First-principles data

Formula & Case & Theory & Remark & Si-29 contact hyperfine constant [MHz] & ²⁹Si anisotropic hyperfine parameter b (with A∥ = a + 2b) [MHz] \\
\hline
sinoite (Si2N2O) & pair made of a nitrogen antisite on the oxygen site and an oxygen vacancy defect, charge +2, spin 1/2, about Cs symmetry, nucleus: Si with 4 N at 1.68 to 1.75 Å, 1.68 Å from the atom with the most spin, mean of 2 alike & PBEsol on HSE06 geometries & the isotropic part lacks core polarization & 26.2 & -1.08 \\